First-principles data

hydrogenated a-SiCN containing 39 atom % H (Si36N22C28H54 supercell), reaction Si-C + HCl → Si-Cl + H-C of one molecule with one Si-C bond, transition state of attack on Si bonded to 2 N and 2 C, at one 1.92 Å bond chosen for a low-energy TS, the leaving C linked to 1 H and 3 Si with angles of 93°, 102° and 146° to that bond
functional: r²SCAN+rVV10
remark: the glass is a bond-switching model; the highest of 2 saddles
Si···C separation of the attacked centre and the leaving atom: 2.32 Å
interatomic distance from the attacked Si center to the Cl of the reacting molecule: 2.98 Å
Cl(molecule)–H(transferred) distance: 2.03 Å
leaving C–transferred H separation: 1.13 Å